Computed values

crystal & symmetry & functional & result \\
\hline
Al7 Ba2 Ir2 Tl1 & P2/m & LDA & computed bandgap energy 0.00 eV \\
As1 C1 Mo3 & Cmcm & N12 & formation enthalpy -0.26 eV per atom \\
C1 O2 & Pnma & PBEsol+D3(BJ) & computed direct band gap 6.681 eV \\
C12H10Cl2ZnN2O4 & P-1 & vdW-DF3-opt2 & average electron effective mass 2.39 mₑ \\